Calculated properties

Within a mean-field microkinetic model on r2SCAN+rVV10//rev-vdW-DF2 (worse than guessing on published processes), thermal ALD of Ir on Ir(100) from Ir(EtCp)(chd), then O2, then H2 (doses: 10 Pa for 2 s then 100 Pa for 10 s then 100 Pa for 10 s, with 5 s purges, chd: 1,3-cyclohexadiene) (remark: this model missed its lab check; the model has no sink for the precursor's carbon, so any that stays limits growth; no sign that the precursor is stable) is found to have an ALD window upper limit (scan range 50–400 °C) of 400 °C.